Formula; Symmetry; System; Method; Result
Cd3S2Te; P63mc; (10-10) surface, 7.4 Å film; r2SCAN+rVV10; CBM depth below vacuum 4.1 eV
Co2Zn2SnSi; Amm2; -; rSCAN; density of states N(E) averaged over approximately E_F ± 0.4 eV 0.563 states/eV per atom
ZrAuGa (010) surface; No. 62; 8.0 Å thick film; HSE06 hybrid DFT; calculated band gap 0.0 eV
V₆PtGa; No. 200; Al on the Ga site (Al_Ga), 1 of 4 replaced; r2SCAN meta-GGA; density of states N(E) averaged over approximately E_F ± 0.4 eV 1.115 states/eV per atom